Calculated properties

Formula	Case	Functional	Remark	Segregation energy from its most stable site in bulk Mo (negative if bound) [eV]
B diffusion along the Σ19 (116)[1-10] symmetric tilt grain boundary in bcc Mo	-	RPBE	the same calculation in r2SCAN missed its lab check	-3.10
H diffusion along the coincidence interface of Mo(110) with bcc Ta(110)	coincidence lattice with 9:8 surface cells, θ = 19.5°, ε(Ta) = 1.1%, 1.1%	GGA-PBEsol	the same calculation in r2SCAN missed its lab check; an idealized interface; the defect probably lies lower away from the interface; an atom of the conductor has entered the other material	-0.39